DFT results

We ran MS-PBEl on the BaPdSi3(100) surface (I4mm) (d_slab = 8.7 Å) (remark: doubtful) and found that its near-Fermi-level density of states (DOS, window half-width ≈ 0.2 eV) is 0.371 states/eV per atom.
When a neutral Se vacancy (next to 2 Mo and 1 Ti) in TiMo2NbSe8 (Pmm2) (24-atom cell, from the pure elements) is calculated with MS-B86bl (remark: doubtful: it includes the strain energy of another functional's geometry), the defect formation energy is 1.9 eV.
We ran HSE06 hybrid DFT on neutral Sc_Ru (site 2 of 3) in Sc6Ru5Ge (Immm) (simulation box of 24 atoms) and found that its near-Fermi-level density of states (DOS, window half-width ≈ 0.4 eV) is 0.342 states/eV per atom.
When Ag_Pb (site 2 of 3) in Pb3TiO5 (P21) (16.7% Ag doping) is calculated with GGA-PBEsol (remark: doubtful: it relaxed to a cell whose proportions differ from the given one's by over 8%), the net spin magnetisation per cell is 1 μB and the max. atomic spin moment ms is 0.393 μB.